{"formula": "tantalum nitride (TaN)", "sg": "P-6m2", "case": "He bound to the N vacancy, He adjacent to 2 N and 4 Ta", "xc": "r²SCAN", "shortest He-N distance [Å]": 2.08, "shortest He-Ta distance [Å]": 2.13, "distance of He from the nearest ideal N site (a vacated one) [Å]": 1.11}